r²SCAN on HSE06 geometries gives a Mg–Sn defect pair (Mg_Hf–Sn_Hf) in monoclinic hafnium dioxide (charge -1, spin 1/2, about C1 symmetry, nucleus: O with 2 Hf at 1.98 to 2.01 Å and 1 Mg at 2.13 Å, 2.73 Å from the atom with the most spin) (remark: this charge is never the stable one) a nuclear quadrupole coupling constant of ¹⁷O of 1.45 MHz and a N↑ − N↓ in the atom's Voronoi cell of 0.055 electrons. r²SCAN on HSE06 geometries gives C on O's site next to Zr on Si's site in alpha-quartz SiO2 (P3221) (charge +1, spin 1/2, about C1 symmetry, nucleus: O with 1 Si at 1.61 Å and 1 Zr at 1.93 Å, 2.8 Å from the atom with the most spin) (remark: a lower, rearranged state exists) a nuclear quadrupole coupling constant of ¹⁷O of -2.71 MHz and a N↑ − N↓ in the atom's Voronoi cell of 0.038 electrons. r²SCAN on HSE06 geometries predicts that a Mg–vacancy defect pair (Mg_Hf–V_O) in hafnium zirconate (Pc) (polar orthorhombic phase, Hf and Zr in alternate (001) planes, charge +1, spin 1/2, on the O site with 2 Hf and 1 Zr at a mean 2.11 Å, about C1 symmetry, nucleus: O with 1 Hf at 2.09 Å and 2 Zr at 2.09 to 2.15 Å, 2.62 Å from the atom with the most spin) (remark: this charge is never the stable one) has a nuclear quadrupole coupling constant of ¹⁷O of 1.07 MHz and a N↑ − N↓ in the atom's Voronoi cell of 0.038 electrons. r²SCAN on HSE06 geometries predicts that La substituting for Zr (La_Zr) in m-zirconium oxide (charge +2, spin 3/2, about C1 symmetry, nucleus: O with 1 O at 2.10 Å and 4 Zr at 2.22 to 2.45 Å, 8.09 Å from the atom with the most spin) (remark: a lower, rearranged state exists) has a nuclear quadrupole coupling constant of ¹⁷O of -6.69 MHz and a N↑ − N↓ in the atom's Voronoi cell of 0.430 electrons. r²SCAN on HSE06 geometries gives a C–Ge defect pair (C_Al–Ge_Al) in alpha-aluminium oxide (charge -1, spin 1/2, about C3 symmetry, nucleus: O with 3 Al at 1.84 to 1.93 Å and 1 Ge at 1.89 Å, 1.89 Å from the atom with the most spin, mean of 3 alike) (remark: this charge is never the stable one) a nuclear quadrupole coupling constant of ¹⁷O of 1.88 MHz and a N↑ − N↓ in the atom's Voronoi cell of 0.099 electrons. r²SCAN on HSE06 geometries gives a C–Zn defect pair (C_O–Zn_Ga) in monoclinic gallia (charge 0, spin 1/2, on the Ga site with 4 O at a mean 1.84 Å and the O site with 3 Ga at a mean 1.87 Å, about C1 symmetry, nucleus: O with 1 Zn at 1.95 Å and 3 Ga at 1.97 to 2.02 Å, 2.92 Å from the atom with the most spin) a nuclear quadrupole coupling constant of ¹⁷O of -0.54 MHz and a N↑ − N↓ in the atom's Voronoi cell of 0.036 electrons. r²SCAN on HSE06 geometries predicts that a Si–vacancy defect pair (Si_Hf–V_O) in hafnium orthosilicate (I4₁/amd) (charge -1, spin 1/2, about C1 symmetry, nucleus: O with 2 Si at 1.66 to 1.74 Å and 1 Hf at 2.30 Å, 1.74 Å from the atom with the most spin) has a nuclear quadrupole coupling constant of ¹⁷O of -4.93 MHz and a N↑ − N↓ in the atom's Voronoi cell of 0.041 electrons.